DFT results

crystal & symmetry & case & method & result \\
\hline
Y$_2$Ga$_4$ScAlN$_8$ & Amm2, no. 38 & -2% uniaxial strain parallel to [001] & HLE16 & median optical transition energy 6.589 eV \\
Ca4TeSF4 & Cmmm & +2.4% uniaxial strain along [010] & PBEsol & median optical transition energy 5.623 eV; energy relative to the unstrained structure 2.925 meV per atom; uniaxial normal stress (compression negative) 2.417 GPa \\
SiC2N4 & Pn-3m & - & r2SCAN & median optical transition energy 6.721 eV \\
pyrite-type GeN$_2$ & Pa$\bar{3}$, no. 205 & -3% uniaxial strain parallel to [111] & PBEsol & median optical transition energy 8.035 eV; energy relative to the unstrained structure 14.54 meV per atom; uniaxial normal stress (compression negative) -17.90 GPa \\
AgBC$_4$N$_4$ & P$\bar{4}$3m, no. 215 & +0.8% isotropic strain within the (001) plane & r2SCAN & median optical transition energy 8.193 eV; energy relative to the unstrained structure 0.068 meV per atom; ⟨σ$_∥$⟩ (tension positive) 0.061 GPa \\
CdHfF$_6$ & P4/mmm, no. 123 & - & HLE17 & median optical transition energy 12.16 eV \\
CsCdZn3As3 & Pmm2 & - & mBJ & median optical transition energy 3.931 eV \\
ZnLuAlSe4 & I-4 & at 4 GPa & r2SCAN & median optical transition energy 5.346 eV \\
InAl$_5$SbAs$_5$ & P3m1, no. 156 & pressurized to 4 GPa & TASK & median optical transition energy 5.655 eV \\
RbBaP & F-43m & on the lattice of KBaP & PBEsol & median optical transition energy 3.373 eV \\
NaGaTe2 & P-4m2 & +0.5% biaxial strain in the (001) plane & r2SCAN & median optical transition energy 4.627 eV; energy relative to the unstrained structure 0.234 meV per atom; ⟨σ$_∥$⟩ (tension positive) 0.273 GPa \\
reidite (ZrSiO$_4$) & - & - & r2SCAN & median optical transition energy 9.847 eV \\